Q: What does DFT (PBEsol) give for Hf₄CN₂ in P1 (P1 order with 75% unlike pairs)?
A: The calculated E_g is 0.00 eV.

Task: estimate the HSEsol result for Al₃AgBa in I4mm.
Answer: calculated E_g 0.00 eV

Task: estimate the DFT (PBEsol) result for CaMoMnP2 in I-4m2 (on the lattice of CaCrMnP2).
Answer: calculated E_g 0.00 eV

Task: estimate the PBEsol+DMFT result for CdI2-type vanadium ditelluride (+1% uniaxial strain along [0001]).
Answer: calculated E_g 0.00 eV